formula	method	shortest distance across [Å]	interface dipole [eV]
Fm-3m Ir(111) on R-3m BaGeF6(11-20)	r2SCAN+rVV10	2.46	0.65